Task: estimate the harmonic transition-state theory on optB88-vdW//rev-vdW-DF2 result for the reaction Si2H6* → SiH3SiH2* + H* on Si-terminated CoSi2(111) precovered with 5.4 SiCl per nm² (supercell area of 1.12 nm²) (remark: the same calculation in rev-vdW-DF2 missed its lab check on clean surfaces' barriers).
Answer: decadic logarithm of the forward rate coefficient in s⁻¹ at 200 °C 3.9, decadic logarithm of the forward rate coefficient in s⁻¹ at 300 °C 5.2, decadic logarithm of the forward rate coefficient in s⁻¹ at 400 °C 6.2, log10 of the reverse rate coefficient in s⁻¹ per surface site at 300 °C, for unit coverages of the reacting species 2.8 and log10 of the reactive sticking coefficient at 300 °C, neglecting site blocking by the layer -4.7

Q: What does r2SCAN give for a peroxide-type STH defect (q = +2) in a-InGaZnO (In/Ga/Zn = 3/2/1) (on atoms within a few Å of an O site at the top of the valence band, originally bonded to Ga at 1.96 Å, Zn at 1.97 Å, Zn at 2.04 Å, In at 2.32 Å) (remark: a learned potential made the glass; not checked against measurements, and a related check on crystals missed; a single hole may be bound too weakly; one site in one model)?
A: The effective electron–electron correlation energy U is -0.09 eV.

Q: What does r2SCAN+rVV10 give for the reaction PH2C(CH3)3(g) → PHC(CH3)3* + H* (dissociative adsorption) at neighbouring atoms of two dimers in one row (bare Si and bare Si) on unpassivated, adsorbate-free Si(001) surface, 2×1 (2.36 nm² supercell) (remark: not checked against measurements)?
A: The E_ads of the unreacted molecule (negative = bound) is -1.82 eV.

Task: estimate the r2SCAN result for Li on Ga's site in β-Ga2O3 in C2/m (on the Ga site with 4 O neighbours at a mean 1.84 Å, net spin 2 μB at charge 0 and 1 μB at charge -1) (remark: such energies were too low in their lab check).
Answer: classical (Franck-Condon) emission energy for radiative electron capture at charge 0 1.58 eV

Task: estimate the PW6B95-D3(BJ)//ωB97X-D3(BJ) result for the pre-reaction complex of the gas-phase protolysis TaBr5 + HCOOH → Ta(HCOO)Br4 + HBr (in the singlet electronic state) (remark: not checked against measurements).
Answer: H(298 K) − ΣH(free reactants, 298 K) -78.0 kJ/mol

Task: estimate the ωB97M-V//ωB97X-D3(BJ) result for the gas-phase ion-pair formation e⁻ + ReO(OH) → ReO⁺ + OH⁻ + e⁻ (remark: not checked against measurements; a ground state's spin is unsure).
Answer: reaction threshold energy from thermochemistry at 0 K 11.96 eV

Task: estimate the transition-state theory on RPBE with r2SCAN+rVV10's prefactor result for an Ag monomer on Mo(110) (remark: the same calculation in r2SCAN+rVV10 missed its lab check on barriers; only a scale, as the barrier is under 3 kT).
Answer: jump rate per path along the easiest diffusion direction at 400 °C 6.1e+10 s⁻¹

Q: What does ωB97M-V//ωB97X-D3(BJ) give for the gas-phase dissociation Zr(SMe)4⁻ → Zr(SMe)3⁻ + SMe (remark: not checked against measurements)?
A: The E_diss at 0 K is 4.00 eV.

Task: estimate the HISS result for N on O's site in amorphous In-Zn oxide (In:Zn = 1:3) (at an O site originally bonded to Zn at 1.97 Å, Zn at 1.99 Å, Zn at 2.06 Å, In at 2.22 Å) (remark: a learned potential made the glass; not checked against measurements, and a related check on crystals missed; one site in one model).
Answer: O vacancy filling energy relative to ½N2 (q = 0 empty, q = -1 filled, E_F at the CBM, negative if exothermic) -0.63 eV and O vacancy filling energy relative to ½N2 (q = +2 empty, q = -1 filled, E_F at the CBM, negative if exothermic) -0.75 eV

Task: estimate the one-shot HSE06 on r2SCAN+rVV10 orbitals and geometries result for a free-standing (100) film of 5 cation layers cut from polar orthorhombic (Pca21) ZrO2 (polar axis c, bare) (remark: not checked against measurements; it may have no barrier to the lower form; only metastable; the k-mesh can miss a band edge).
Answer: E_vac − E_CBM(bulk) averaged over both faces 2.91 eV

Task: estimate the scalar-relativistic r2SCAN result for an isolated pair of neutral Rb and Zr atoms (lowest electronic state found, classical scattering by the repulsive part of the potential, Rb striking Zr at rest, by laboratory energy) (remark: not checked against measurements).
Answer: nuclear contribution to the stopping cross section at 194 eV 494 eV Å², nuclear contribution to the stopping cross section at 581 eV 901 eV Å², nuclear contribution to the stopping cross section at 1937 eV 1560 eV Å² and nuclear contribution to the stopping cross section at 5811 eV 2430 eV Å²

Q: What does r2SCAN give for a freestanding 0.85 nm (0001) film of Ru in P63/mmc, #194 (conduction along [1-100] at 300 K, 4 atomic planes thick) (remark: not checked against measurements)?
A: The G_ball/W is 20.0 G₀/nm, the ballistic conductance per unit area is 1.82 ×10¹⁵ S/m², the ballistic conductance per unit area relative to bulk is 1.29 and the relative conductivity σ/σ_bulk (constant-τ approximation, same τ for both) is 0.974.

Q: What does r2SCAN+rVV10 give for yttrium-doped tetragonal ZrO2 (space group P42/nmc) with Y on 6.25% of its cation sites and compensating vacancies on 1.56% of its O sites (epitaxially strained to the (111) plane of the polar phase at -3% biaxial strain, in its own lowest-energy orientation, single Zr30Y2O63 SQS) (remark: the tetragonal cell is distorted, and is tetragonal only on average)?
A: The unit-cell volume per cation site is 33.58 Å^3 and the average in-plane normal stress, (σ_1 + σ_2)/2, tension positive is -4.4 GPa.

Q: What does r2SCAN give for an O atom (bonded to 1 In and 3 Zn at 1.95 to 2.13 Å) in a-InZnO (In:Zn = 1:2) (quenched sample no. 2, free of defects) (remark: such values missed their lab check; a learned potential made the glass)?
A: The C_Q (e²qQ/h) of ¹⁷O is 1.85 MHz and the quadrupolar asymmetry is 0.73.

Task: estimate the transition-state theory on HSE06-D3(BJ)//r2SCAN+rVV10 result for (1-ethyl-1,4-cyclohexadiene)(ethylbenzene)ruthenium adsorbed on a full inhibitor layer of acetic acid (bound by AcOH + NH2* → C2H3O2* + NH3; 4.3 per nm²) on a-Si3N4 surface bearing 4.3 NH2 groups and 4.3 NH groups per nm² (10 Pa gas pressure, 1.16 nm² cell) (remark: not checked against measurements; crowded by its periodic images; one patch of a glass that a learned potential made; the slab has a lower form; with estimated vibrations).
Answer: log10 of the equilibrium fractional coverage by the intact molecule at 250 °C, ignoring reactions -6.8

Q: What does LAK on r2SCAN geometries give for a Ga atom (bonded to 5 O at 1.90 to 2.07 Å) in amorphous In-Ga-Zn oxide (In:Ga:Zn = 1:3:2) (defect-free, quenched sample 1) (remark: such values missed their lab check; a learned potential made the glass)?
A: The ⁷¹Ga quadrupole coupling constant (C_Q) is 19.7 MHz.

Task: estimate the CCSD(T)//PBE0-D3(BJ) result for the gas-phase reaction LaCl3(PH3) → LaCl3 + PH3 (remark: not checked against measurements).
Answer: bond dissociation enthalpy, ΔH_298 65.9 kJ/mol

Q: What does r2SCAN on HSE06 geometries give for a Se-for-O substitution (Se_O) in indium gallium zinc oxide InGaZnO4 in P2/m, #10 (Ga and Zn ordered in rows, charge +3, spin 1/2, on the O site with 1 Ga and 3 In at a mean 2.15 Å, about C1 symmetry, nucleus: In with 6 O at 2.14 to 2.22 Å, 4.19 Å from the atom with the most spin) (remark: this charge is never the stable one)?
A: The quadrupolar coupling constant C_Q of ¹¹⁵In is 124 MHz and the site spin magnetisation (Voronoi-cell integration) is 0.008 electrons.

Task: estimate the r2SCAN+rVV10 result for antipolar orthorhombic (Pbca) HfO2 with Al on 3.12% of the cation sites, Sc on 3.12% of the cation sites and compensating vacancies on 1.56% of the O sites (stress-free, one quasi-random Hf30AlScO63 cell).
Answer: average Bader charge per Al atom 2.60 e, average Bader charge per Hf atom 2.73 e, average Bader charge per Sc atom 2.14 e and average Bader charge per O atom -1.37 e

Task: estimate the r2SCAN+rVV10 result for the reaction P-O + HF → P-F + H-O of one molecule with one P-O bond in P-doped amorphous SiO2 (PSG) with eight Si atoms for every P atom (simulation cell Si32P4O74) (at one 1.57 Å bond picked as typical, with the attacked P bonded to 4 O, and the leaving O to 1 P and 1 Si at an angle of 132° to the bond, before the molecule comes) (remark: the glass is a bond-switching model).
Answer: Bader charge on the attacked P atom 3.76 e and partial charge (Bader) on the leaving O -1.59 e

Task: estimate the scalar-relativistic PBE0 result for the F–Rb pair (neutral atoms, isolated) (lowest state found, referenced to the free atoms) (remark: not checked against measurements).
Answer: pair interaction energy at an interatomic distance of 0.15 Å 11001.1 eV, pair interaction energy at an interatomic distance of 0.2 Å 6428.3 eV, pair interaction energy at an interatomic distance of 0.25 Å 4098.2 eV, pair interaction energy at an interatomic distance of 0.3 Å 2697.7 eV, pair interaction energy at an interatomic distance of 0.35 Å 1836.8 eV and pair interaction energy at an interatomic distance of 0.4 Å 1292.2 eV

Q: What does B2GP-PLYP-D3(BJ)//ωB97X-D3(BJ) give for the gas-phase dissociative electron attachment e⁻ + isoprene → CH3C(CH2)CCH2⁻ + H (parent molecule: 2-methyl-1,3-butadiene) (remark: not checked against measurements)?
A: The reaction threshold energy from thermochemistry at 0 K is 3.48 eV.

Q: What does ωB97M-V//r2SCAN+rVV10 give for the reaction O-H* + AlMe2(OiPr) → O-AlMe(OiPr)* + CH4 (first ligand exchange) on amorphous SiO2 with 4.1 OH per nm² (1.45 nm² cell) (remark: r2SCAN+rVV10 missed its lab check on barriers; one patch of a glass that a learned potential made; the reference surface relaxed to a lower form)?
A: The transition-state energy relative to the adsorbed state is 0.84 eV, the apparent barrier referenced to separated reactants is -0.91 eV and the backward barrier from the adsorbed products is 1.45 eV.

Q: What does PBEsol give for the band of the Al-O stretch of OH bonded to two Al (one mode per cell) at the reacting site after the step O-H* + MoCl5 → O-MoCl4* + HCl on hydroxylated α-Al2O3(0001), with 15.3 bridging OH per nm² (1.4 nm² cell) (remark: not checked against measurements; the product may have lower forms; less sure, as it couples to atoms that were held)?
A: The infrared intensity I_⊥ (per cell, field perpendicular to the surface plane) is 0.1 km/mol.

Q: What does r2SCAN+rVV10//rev-vdW-DF2 give for CH3NH* → CH3* + NH* on Si-terminated Mo5Si3(110) (remark: the same calculation in rev-vdW-DF2 missed its lab check)?
A: The activation energy from the adsorbed reactant is 2.56 eV.

Task: estimate the r2SCAN+rVV10 result for the reaction HfCl4 → HfCl3* + Cl* at a full inhibitor layer of acetylacetone (enol) (bound by Hacac → C5H7O2* + ½ H2; 2.7 per nm²) on clean (111) facet of Cu (surface cell area 1.48 nm²) (remark: the inhibitors move aside, over an unknown barrier).
Answer: Hf–Cl distance between the reacting atoms in the transition state 3.21 Å, Hf–Cu distance between the reacting atoms in the transition state 3.22 Å and Cl–Cu distance between the reacting atoms in the transition state 2.43 Å

Q: What does r2SCAN give for As on Ge's site in rutile GeO2 in P42/mnm (charge -1, atom: Ge with 6 O at 1.84 to 1.93 Å, 2.9 Å from the defect)?
A: The net Bader charge on Ge in the ground state is 2.59 e and the change in Ge Bader charge relative to the perfect crystal is 0.01 e.

Task: estimate the r2SCAN-D4/SMD//B3LYP-D4 result for the aqueous cleavage of the Ga-O bond of Ga(OH)2(H2O)-OZn(OH)(H2O)2 (a cluster model of an oxide of In, Ga, Zn or Sn, such as IGZO or ITO) by oxalic acid (3 added explicit waters, c(etchant) = 1 mol/L, via initial addition of the new group to the metal) (remark: this method missed its lab check; rough, as its top isn't a saddle; the metal has fewer neighbors than in many solids, so may react far more easily than its film; the metal may hold too few waters; ωB97M-V's barriers on metals are below measured ones; forms with a further bridge, which can be much lower, were left out).
Answer: Gibbs energy of activation at 25 °C taken as the largest increase from the reactants or any preceding minimum 43.3 kJ/mol and log₁₀(k_TST/s⁻¹) per bond (25 °C, [etchant] = 1 M) 5.2

Task: estimate the PBEsol result for Ti-substituted GaN in the rocksalt structure (cation-site occupancy: 12.5% Ti, 4.17% compensating vacancies) (stress-free, Ga40Ti6N48 SQS supercell, one configuration) (remark: the same calculation in r2SCAN+rVV10 missed its lab check).
Answer: energy difference from the wurtzite phase, E − E_wurtzite 598.2 meV per formula unit

Task: estimate the PBE0-D3(BJ)//ωB97X-D3(BJ) result for dissociative electron attachment to gas-phase BHF2 yielding F⁻ and BHF (remark: not checked against measurements).
Answer: reaction threshold energy from thermochemistry at 0 K 4.01 eV

Q: What does r2SCAN give for an ordered alloy formed by replacing 1 out of every 8 As atoms with S in gallium arsenide GaAs in F-43m, #216 (electrically neutral F-43m cell of Ga8As7S, tensile test along [111], fully relaxed apart from the imposed strain)?
A: The deformation energy ΔE at 1% strain in tension is 0.7 meV/atom, the deformation energy ΔE at 2.5% strain in tension is 4.4 meV/atom, the deformation energy ΔE at 5% strain in tension is 17.0 meV/atom, the deformation energy ΔE at 7.5% strain in tension is 37.8 meV/atom, the deformation energy ΔE at 10% strain in tension is 65.3 meV/atom and the deformation energy ΔE at 11.2% strain in tension is 80.9 meV/atom.

Task: estimate the r2SCAN with spin–orbit coupling result for the niobium selenide NbSe3 in P21/m, #11 (DFT-r2SCAN optimised structure, b_0 < a_0 < c_0) (remark: without dispersion, so weakly bound layers or chains may lie too far apart).
Answer: mean Fermi velocity v_F 4.01 ×10⁵ m/s